Simulation summary

At the r2SCAN+rVV10 level, K5HfO3N (#61) shows a formation energy of -1.60 eV per atom.
According to r2SCAN+U, NiAl2O5 (#12) has a formation energy of -2.34 eV per atom.
At the r²SCAN level, a (110)-oriented cadmium polonide surface (#136) shows a surface energy γ of 0.18 J m-2.
According to GGA-PBEsol, Ti3Mn3GaSi2 (P-62m) has an atomic volume of 13.0 A^3/atom.